Calculated properties

Within HSE06 + one-dimensional multiphonon theory, a Ga_N center in alpha-GaN (total magnetic moment 1 μB for q = +3 and 2 μB for q = +2, metastable configuration at q = +2) (remark: one charge is never the lowest (negative U); one vibration describes it poorly; from an extrapolated curve; the repulsion is overstated; such values missed their lab check badly, and real capture can be far faster) is found to have a hole trapping cross-section at 300 K, direct multiphonon mechanism, trap charge +2 before capture of 3.4e-18 cm², a hole trapping cross-section at 150 K, direct multiphonon mechanism, trap charge +2 before capture of 2.4e-19 cm², a hole trapping cross-section at 450 K, direct multiphonon mechanism, trap charge +2 before capture of 1.1e-17 cm², a direct multiphonon rate coefficient for hole capture at T = 300 K into the defect with initial charge q = +2 of 3.4e-11 cm³/s and an activation energy of the hole capture cross section near 300 K for charge state +2 of 0.08 eV.
An Ir_i center in low quartz (SiO2) (total magnetic moment 2 μB for q = +1 and 1 μB for q = 0, metastable configuration at q = +1) was studied in HISS + one-dimensional multiphonon theory with HSE06 coupling (remark: from an extrapolated curve; other routes probably dominate; depends on where the coupling is taken; such values missed their lab check badly, and real capture can be far faster), where its σ_n (direct multiphonon, 300 K, q = +1) equals 1.1e-20 cm².
The Ge_Si–V_Si complex in Si-I (spin magnetic moments of 0 and 1 μB in charge states +2 and +1, respectively) was studied in DD-r2SCAN + one-dimensional multiphonon theory with HSE06 coupling (remark: such values missed their lab check badly, and real capture can be far faster), where its hole trapping cross-section at 300 K, direct multiphonon mechanism, trap charge +1 before capture equals 5.3e-17 cm².
A Mo_Si center in 4H-SiC in P63mc (quasi-cubic Si site, spin moment 0 μB in charge state +2 and 1 μB in charge state +1) was studied in r2SCAN + one-dimensional multiphonon theory with HSE06 coupling (remark: such values missed their lab check badly, and real capture can be far faster), where its hole trapping cross-section at 300 K, direct multiphonon mechanism, trap charge +1 before capture equals 4.3e-19 cm².
Within DD-r2SCAN + one-dimensional multiphonon theory with HSE06 coupling, a N_i center in monoclinic Ga2O3 (total magnetic moment 1 μB for q = +2 and 2 μB for q = +1, metastable configuration at q = +2) (remark: the host also self-traps holes; from an extrapolated curve; other routes probably dominate; the repulsion is overstated; such values missed their lab check badly, and real capture can be far faster) is found to have a hole trapping cross-section at 300 K, direct multiphonon mechanism, trap charge +1 before capture of 1.4e-20 cm².
Bi on Hf's site in monoclinic HfO2 in P21/c (net spin 0 μB at charge +1 and 1 μB at charge 0) was studied in HISS + one-dimensional multiphonon theory with HSE06 coupling (remark: one charge is never the lowest (negative U); other routes probably dominate; such values missed their lab check badly, and real capture can be far faster), where its σ_n (direct multiphonon, 300 K, q = +1) equals 1.2e-23 cm².
Within r2SCAN + one-dimensional multiphonon theory with HSE06 coupling, interstitial Ir in beta-Si3N4 in P63/m (net spin 1 μB at charge 0 and 0 μB at charge -1) (remark: the carrier changes its orbital on the way; such values missed their lab check badly, and real capture can be far faster) is found to have a σ_n (direct multiphonon, 300 K, q = 0) of 1.2e-18 cm².
Ag on Ti's site in rutile TiO2 in P42/mnm (net spin 1 μB at charge 0 and 0 μB at charge -1, in a metastable form at charge 0) was studied in HISS + one-dimensional multiphonon theory with HSE06 coupling (remark: the spin is unsure; depends on the cell's size; from an extrapolated curve; such values missed their lab check badly, and real capture can be far faster), where its σ_n (direct multiphonon, 300 K, q = 0) equals 3.6e-24 cm².
Within r2SCAN + one-dimensional multiphonon theory with HSE06 coupling, a V_Zn center in ZnGaInO4 in P2/m (ordered-cation model, N↑ − N↓ equivalent to 0 μB at q = 0 and 1 μB at q = -1, q = 0 not in its lowest-energy configuration but a metastable one) (remark: one charge is never the lowest (negative U); may be a broken-symmetry spin state; near or past the s-wave limit, so it only shows fast capture; such values missed their lab check badly, and real capture can be far faster) is found to have a hole trapping cross-section at 300 K, direct multiphonon mechanism, trap charge -1 before capture of 3.3e-14 cm².
Within HISS + one-dimensional multiphonon theory with HSE06 coupling, an Al_In center in bixbyite In2O3 (In site with O coordination number 6 and average bond distance 2.19 Å, supercell moment 1 μB for charge +1, 0 μB for charge 0, metastable atomic arrangement for charge 0) (remark: the carrier changes its orbital on the way; the host also self-traps holes; from an extrapolated curve; such values missed their lab check badly, and real capture can be far faster) is found to have a hole trapping cross-section at 300 K, direct multiphonon mechanism, trap charge 0 before capture of 3.9e-15 cm².
Within HSE06 + one-dimensional multiphonon theory, the Si_Ga–V_As complex in zinc-blende GaAs (total magnetic moment 0 μB for q = +2 and 1 μB for q = +1, metastable configuration at q = +2) (remark: one charge is never the lowest (negative U); the pair isn't bound at some charges; one vibration describes it poorly; such values missed their lab check badly, and real capture can be far faster) is found to have a hole trapping cross-section at 300 K, direct multiphonon mechanism, trap charge +1 before capture of 1.1e-15 cm², a hole trapping cross-section at 150 K, direct multiphonon mechanism, trap charge +1 before capture of 1.6e-16 cm², a hole trapping cross-section at 450 K, direct multiphonon mechanism, trap charge +1 before capture of 2e-15 cm², a direct multiphonon rate coefficient for hole capture at T = 300 K into the defect with initial charge q = +1 of 1.7e-08 cm³/s and an activation energy of the hole capture cross section near 300 K for charge state +1 of 0.05 eV.
Within DD-r2SCAN + one-dimensional multiphonon theory with HSE06 coupling, a Pt_Ge center in diamond-cubic Ge (spin magnetic moments of 1 and 0 μB in charge states -1 and -2, respectively) (remark: the spin is unsure; the carrier changes its orbital on the way; from an extrapolated curve; other routes probably dominate; such values missed their lab check badly, and real capture can be far faster) is found to have a hole trapping cross-section at 300 K, direct multiphonon mechanism, trap charge -2 before capture of 1.3e-21 cm².